[GGA-PBE] V2Ni7Si (C2/m, monoclinic): ΔHf = -0.32 eV/atom
[r²SCAN+rVV10] CsAgZnS2 (Cmme, orthorhombic): ΔHf = -0.93 eV/atom
[GGA-PBEsol] NaCu2P (Cmcm, orthorhombic): ΔHf = -0.23 eV/atom
[r²SCAN+U] CeU2O7 (Imm2, orthorhombic): ΔHf = -3.35 eV/atom
[GGA-PBE] half-Heusler NbCoSb (F-43m): ΔHf = -0.21 eV/atom
[GGA-PBE] Cr3Pt (Pm-3n): ΔHf = -0.07 eV/atom
[r²SCAN] KBa2Cd2Pb4 (Cmcm, orthorhombic), treated as non-magnetic: ΔHf = -0.43 eV/atom
[r²SCAN+U] CrReF6 (P-1, triclinic): ΔHf = -2.47 eV/atom